Crystal & Symmetry & Method & E_hull [meV atom⁻¹] & Cohesive energy of the solid [eV/atom] & Theoretical density [g/cm^3] & Spin-orbit-corrected formation energy per atom [eV/atom] \\
\hline
RbKAuAs & Ama2 & r2SCAN+rVV10 & 6 & 2.74 & 5.43 & -0.584 \\